First-principles data

ordered InSb0.4As0.6 (C2) was studied in r2SCAN, where its average volume per atom equals 31 A^3/atom.
Within PBEsol, wurtzite CdTe (+1.5% axial strain along [1-100] at fixed cross-section) is found to have a minimum optical phonon frequency ω_min at the Γ point (imaginary modes negative) of 28.40 1/cm.